Simulation summary

| Compound | Symmetry | Case | Method | Remark | Result |
|---|---|---|---|---|---|
| orthorhombic zirconium cobalt germanide (Zr3Co4Ge4) | Immm | (001) in-plane biaxial strain of -2.4% | DFT-PBEsol | - | atomic volume 14 Å³ per atom |
| hexagonal tungsten titanium carbide (W2Ti3C5) | P-6m2 | - | MACE-MPA-0 (machine-learned potential) | - | atomic volume 11 Å³ per atom |
| rhombohedral sodium scandium bismuth oxide (NaSc2BiO6) | R3 | P = 16 GPa | DFT-r2SCAN | - | atomic volume 11 Å³ per atom |
| hexagonal zirconium selenide (ZrSe) | P-6m2 | at the lattice parameters of ZrTe | DFT-HSE06 | without LO-TO splitting | highest phonon wavenumber at q = 0 (without LO–TO splitting) 178 cm^-1 |
| Cd4Hg2STe5 | P3m1 | -1% biaxial strain in the (0001) plane | DFT-HSE06 | - | calculated smallest direct gap 0.358 eV; E_strained − E_unstrained 1.676 meV atom⁻¹; average in-plane stress (tensile positive) -0.818 GPa |
| InB4N4P | R3m | - | DFT (LDA) | doubtful: it includes the strain energy of another functional's geometry | formation energy -0.5 eV atom⁻¹ |
| tetragonal hafnium germanide (Hf2Ge) | I4/mcm | (001) in-plane biaxial strain of -1% | r2SCAN+SOC | - | atomic volume 19 Å³ per atom |
| cubic trimanganese silicide | Pm-3n | - | DFT-PBEsol | without LO-TO splitting | highest phonon wavenumber at q = 0 (without LO–TO splitting) 404 cm^-1 |
| tetragonal Rb5NaSOTe | P4mm | - | SevenNet-l3i5 (machine-learned potential) | - | formation energy -1.0 eV atom⁻¹ |
| cubic intermetallic Pt3AuAl8 | Pm-3m | - | EAM (force field) | - | lowest optical phonon frequency at Γ (imaginary shown as negative) -46.83 cm^-1 |
| Mg4Pt3AuAl2 | C2 | - | DFT-PBEsol | - | N(E) within ~0.4 eV of EF 0.314 states/eV per atom; arithmetic mean of the Voigt and Reuss shear moduli 47.41 GPa; E_Hill 123.7 GPa; ω_max(Γ) of the simulation cell 420.2 cm^-1; Hill-averaged Poisson ratio 0.304; aggregate compressional wave velocity VP 4.364 km/s |
| Pt3Mg | Pm-3m | - | DFT-HSE06 | without LO-TO splitting | highest phonon wavenumber at q = 0 (without LO–TO splitting) 277 cm^-1 |
| trigonal magnesium yttrium zinc germanide (MgYZnGe2) | P3m1 | - | DFT (LDA) | - | atomic volume 20 Å³ per atom |
| Ta4Au | Fmmm | - | BEEF-vdW | - | atomic volume 18 Å³ per atom |
| trigonal strontium lead tungsten oxide (SrPbWO6) | P312 | - | PET-OMat-S (machine-learned potential) | without LO-TO splitting | highest phonon wavenumber at q = 0 (without LO–TO splitting) 723 cm^-1 |
| H2Ba2SOI2 | Cm | - | rVV10 | - | atomic volume 27 Å³ per atom |
| monoclinic aluminum gallium titanium oxide (Al2Ga2TiO8) | C2/m | - | r2SCAN+rVV10 | - | mixing enthalpy with respect to C2/m Ga4TiO8 and C2/m Al4TiO8 7.159 meV atom⁻¹ |
| WMo2S5Se | P3m1 | - | r2SCAN+D3(BJ) | - | electron effective mass 0.63 mₑ |
| monoclinic intermetallic ZrV5 | P2/m | - | DFT-PBEsol | - | atomic volume 14 Å³ per atom |
| LiCaRuGa3 | R3m | +1.5% biaxial strain in the (0001) plane | DFT-PBEsol | doubtful: two programs disagree under PBEsol | E_strained − E_unstrained 3.444 meV atom⁻¹ |
| trigonal calcium yttrium cobalt germanide (CaYCo2Ge2) | P-3m1 | - | DFT-PBEsol | without LO-TO splitting | highest phonon wavenumber at q = 0 (without LO–TO splitting) 258 cm^-1 |
| tetragonal BeAg2GeS4 | I-4 | - | DFT (LDA) | - | electron effective mass 0.18 mₑ |
| Sn2Hg2ZnS5 | R3m | - | PET-MAD-S 1.6 (machine-learned potential) | - | formation energy -0.3 eV atom⁻¹ |
| LaRhAl5 | P4/mmm | - | DFT-PBEsol | - | room-temperature resistivity 12 μΩ·cm |